Simulation summary

Task: estimate the DFT (r2SCAN) result for a Zn atom (neighbours O at 1.87, 1.97, 2.01, 2.24 and 2.34 Å; nearest metal Ga at 2.84 Å; 3.97 Å from the defect) at interstitial H (charge 0; as H on metal; nearest metals Zn at 1.8 Å, Zn at 1.9 Å, Zn at 2.8 Å, Zn at 3.1 Å and Ga at 3.3 Å) in amorphous oxide of Ga and Zn in the atomic ratio 2:1 (remark: a learned potential made the glass; the isotropic part lacks core polarization; this form is never the stable one in HSE06).
Answer: zinc-67 isotropic hyperfine constant 21.7 MHz, smallest-magnitude principal component of the zinc-67 hyperfine interaction 18.8 MHz, ⁶⁷Zn HFC tensor principal value of intermediate magnitude 20.1 MHz and largest-magnitude ⁶⁷Zn A-tensor principal component 26.3 MHz

Q: What does DFT (r2SCAN) give for a Zn atom (neighbours O at 1.90, 1.92, 1.94 and 2.12 Å; nearest metal Zn at 2.66 Å; 3.96 Å from the defect) at interstitial H (charge 0; as H on metal; nearest metals Zn at 1.7 Å, Zn at 2.0 Å, Zn at 3.0 Å, Zn at 3.2 Å and In at 3.3 Å) in amorphous In-Ga-Zn oxide (In:Ga:Zn = 1:1:4) (remark: a learned potential made the glass; the structure isn't a minimum in HSE06; the isotropic part lacks core polarization; this form is never the stable one in HSE06)?
A: The zinc-67 isotropic hyperfine constant is -8.6 MHz, the smallest-magnitude principal component of the zinc-67 hyperfine interaction is -7.4 MHz, the ⁶⁷Zn HFC tensor principal value of intermediate magnitude is -7.9 MHz and the largest-magnitude ⁶⁷Zn A-tensor principal component is -10.4 MHz.

Task: estimate the DFT (r2SCAN) result for a Zn atom (neighbours O at 1.89, 2.06, 2.17 and 2.19 Å; nearest metal Zn at 2.96 Å; 4.45 Å from the defect) at an O vacancy (charge +1; the missing O was bonded to 3 In and 1 Ga; nearest metals In at 1.5 Å, In at 2.1 Å, In at 2.4 Å, Ga at 2.8 Å and In at 3.6 Å) in melt-quenched amorphous InGaZnO4 (quench rate 270 K/ps) (remark: not checked against measurements; a learned potential made the glass; the isotropic part lacks core polarization; this form is never the stable one in HSE06).
Answer: zinc-67 isotropic hyperfine constant 19.3 MHz, smallest-magnitude principal component of the zinc-67 hyperfine interaction 18.6 MHz, ⁶⁷Zn HFC tensor principal value of intermediate magnitude 19.0 MHz and largest-magnitude ⁶⁷Zn A-tensor principal component 20.2 MHz

Task: estimate the LAK on r²SCAN geometries result for a Zn atom (neighbours O at 1.94, 1.95, 2.05 and 2.27 Å; H at 1.67 Å; nearest metal In at 2.99 Å; 1.67 Å from the defect) at an O vacancy holding two H (charge +1; as two H on metals; the missing O was bonded to 1 In, 1 Ga and 2 Zn; nearest metals In at 1.8 Å, Zn at 2.2 Å, Zn at 2.2 Å, Ga at 2.3 Å and Zn at 3.5 Å) in a-InGaZnO (In:Ga:Zn = 2:1:1) (remark: a learned potential made the glass; the structure isn't a minimum in HSE06; the isotropic part lacks core polarization; this form is never the stable one in HSE06).
Answer: zinc-67 isotropic hyperfine constant -56.4 MHz, smallest-magnitude principal component of the zinc-67 hyperfine interaction -45.3 MHz, ⁶⁷Zn HFC tensor principal value of intermediate magnitude -48.4 MHz and largest-magnitude ⁶⁷Zn A-tensor principal component -75.5 MHz

Q: What does HSE06 on r²SCAN geometries give for a Zn atom (neighbours O at 1.92, 1.93, 1.94 and 2.28 Å; nearest metal Ga at 2.72 Å; 2.33 Å from the defect) at an O vacancy (charge +1; the missing O was bonded to 1 Ga and 2 Zn; nearest metals Ga at 1.7 Å, Zn at 2.0 Å, Zn at 2.3 Å, Ga at 3.2 Å and Ga at 3.5 Å) in amorphous Ga-Zn oxide (Ga:Zn = 1:2) (remark: not checked against measurements; a learned potential made the glass; the isotropic part lacks core polarization; this form is never the stable one in HSE06)?
A: The zinc-67 isotropic hyperfine constant is -4.9 MHz, the smallest-magnitude principal component of the zinc-67 hyperfine interaction is -2.6 MHz, the ⁶⁷Zn HFC tensor principal value of intermediate magnitude is -5.2 MHz and the largest-magnitude ⁶⁷Zn A-tensor principal component is -6.8 MHz.

Q: What does HSE06 on r²SCAN geometries give for a Zn atom (neighbours O at 1.84, 1.91 and 2.05 Å; nearest metal Zn at 2.87 Å; 2.02 Å from the defect) at an O vacancy (charge +1; the missing O was bonded to 2 Ga and 2 Zn; nearest metals Ga at 1.7 Å, Zn at 2.0 Å, Ga at 2.5 Å, Zn at 2.7 Å and Zn at 2.9 Å) in amorphous Ga-Zn oxide (Ga:Zn = 1:1) (remark: not checked against measurements; a learned potential made the glass; the isotropic part lacks core polarization; this form is never the stable one in HSE06)?
A: The zinc-67 isotropic hyperfine constant is 63.7 MHz, the smallest-magnitude principal component of the zinc-67 hyperfine interaction is 56.1 MHz, the ⁶⁷Zn HFC tensor principal value of intermediate magnitude is 57.9 MHz and the largest-magnitude ⁶⁷Zn A-tensor principal component is 77.0 MHz.

Q: What does HSE06 on r²SCAN geometries give for a Zn atom (neighbours O at 1.92, 1.99 and 1.99 Å; H at 1.78 Å; nearest metal Zn at 2.83 Å; 1.78 Å from the defect) at interstitial H (charge 0; as H on metal; nearest metals Zn at 1.6 Å, Zn at 1.8 Å, In at 2.7 Å, Zn at 2.9 Å and Zn at 2.9 Å) in amorphous oxide of In and Zn in the atomic ratio 1:5 (remark: a learned potential made the glass; the structure isn't a minimum in HSE06; the isotropic part lacks core polarization; this form is never the stable one in HSE06)?
A: The zinc-67 isotropic hyperfine constant is -25.6 MHz, the smallest-magnitude principal component of the zinc-67 hyperfine interaction is -12.6 MHz, the ⁶⁷Zn HFC tensor principal value of intermediate magnitude is -30.9 MHz and the largest-magnitude ⁶⁷Zn A-tensor principal component is -33.4 MHz.

Q: What does DFT (r2SCAN) give for a Zn atom (neighbours O at 1.91, 2.01, 2.03 and 2.06 Å; nearest metal Zn at 2.74 Å; 5.19 Å from the defect) at an O vacancy (charge +1; the missing O was bonded to 4 Zn; nearest metals Zn at 1.6 Å, Zn at 2.1 Å, Zn at 2.7 Å, Zn at 2.7 Å and Ga at 3.2 Å) in amorphous Ga-Zn oxide (Ga:Zn = 1:5) (remark: not checked against measurements; a learned potential made the glass; the isotropic part lacks core polarization; this form is never the stable one in HSE06)?
A: The zinc-67 isotropic hyperfine constant is 10.9 MHz, the smallest-magnitude principal component of the zinc-67 hyperfine interaction is 10.1 MHz, the ⁶⁷Zn HFC tensor principal value of intermediate magnitude is 10.8 MHz and the largest-magnitude ⁶⁷Zn A-tensor principal component is 11.7 MHz.